First-principles data

compound, system, method, remark, result
amorphous In-Ga-Zn oxide (In:Ga:Zn = 2:1:2), "Zn atom (bonded to 4 O; 3.40 Å from the defect) at interstitial H (charge -1; as H on metal; nearest metals Zn at 1.7 Å, Zn at 1.7 Å, In at 2.7 Å, In at 3.2 Å and Zn at 3.4 Å)", DFT (r2SCAN), such values missed their lab check; a learned potential made the glass; usually not the lowest form at this charge, C_Q(⁶⁷Zn) 25.0 MHz; EFG asymmetry parameter η 0.88
gaseous HfFCl3, name: trichlorofluorohafnium, ωB97X-D3(BJ), -, Hf–F interatomic distance 1.886 Å; r(Hf-Cl) (center to ligand) 2.322 Å; angle subtended at Hf by two Cl atoms 110 deg; chlorine–hafnium–fluorine angle 109 deg